| crystal | space group | functional | remark | energy of mixing from CoO2 and RhO2 in the R-3m structure [meV/atom] |
|---|---|---|---|---|
| CoRh3O8 | R-3m, No. 166 | r2SCAN meta-GGA | doubtful: it includes the strain energy of another functional's geometry | 12.49 |